DFT results

Calculations on PbSiAs2 [R3m] (at 6 gigapascals) with r²SCAN+D3(BJ) yield a mass density of 7.115 g/cm³, a mean nearest-neighbour distance of 2.457 Å, a shortest As–X distance (X in the first shell) of 2.288 Å, a maximum first-shell As–neighbour separation r_max of 2.296 Å and a relative volume variation of -22.20 %.
With PBE, we obtain for Ir4GeSi [P-6m2] a mass density of 16.81 g/cm³, a mean nearest-neighbour distance of 2.534 Å, a lattice constant a of 4.229 Å, a lattice parameter c of 5.544 Å and a mean radius of the first coordination shell around the iridium site of 2.758 Å.
With PBEsol, we obtain for SrBi intermetallic [Cmcm] a mass density of 6.884 g/cm³, a mean nearest-neighbour distance of 3.398 Å, a lattice constant a of 4.812 Å, a cell length b of 12.57 Å, a lattice parameter c of 4.732 Å and an avg. NN distance at the Bi site (9 neighbors) of 3.476 Å.
Calculations on Al4InN5 [Immm] with PBEsol yield a mass density of 5.268 g/cm³, a mean nearest-neighbour distance of 2.024 Å, a lattice constant a of 2.940 Å, a cell length b of 4.222 Å, a lattice parameter c of 14.87 Å and an avg. NN distance at the Al site (6 neighbors) of 2.074 Å.